DFT results

(11-20)-oriented Ba2CaBiO6 surface [#148], 9.2 Å thick / r2SCAN+D3(BJ) / computed VBM–CBM gap: 0.00 eV
In3GaAs4 [#156], Sn_Ga, 1-in-4 replacement / r2SCAN+rVV10 (remark: doubtful) / net μ_spin per cell: 0.444 μ_B / largest local spin magnetic moment μ_spin: 0.068 μ_B
LaNiRhSn2 [P4/nmm], neutral Rh-on-Ni antisite, 30-atom cell / PBEsol / DOS near EF (about ±0.4 eV): 0.563 states/eV per atom
TaTi3Cu6Ga2 [#8] / vdW-DF-C09 (remark: doubtful: it includes the strain energy of another functional's geometry) / ΔH_mix relative to Ti2Cu3Ga (Cmmm) and Ta2Cu3Ga (Cmmm): 9.613 meV atom⁻¹
(10-10)-oriented HfTiGe surface [#189], 6.1 Å thick / r2SCAN / DOS near EF (about ±0.2 eV): 1.381 states/eV per atom
ScZrSi [#129] / SOGGA (remark: doubtful: it includes the strain energy of another functional's geometry) / formation enthalpy: -0.68 eV/atom
Co4Ni, (110) film, about 8 Å thick ({210} on the underlying cubic axes), with Cu for the outermost Co / PBEsol / net magnetic moment μ: 1.13 μB/atom
TaW [#227] / HSE06 / DOS near EF (about ±0.2 eV): 0.627 states/eV per atom / mean magnitude of the group velocity on the Fermi surface: 7.539 10⁵ m/s